{"compound": "LiMn2Si2Te6", "space_group": "R-3", "method": "a learned potential", "ΔE from this crystal to the lowest-energy alternative found by structure search (both optimized with a machine-learned interatomic potential) [meV atom⁻¹]": 29}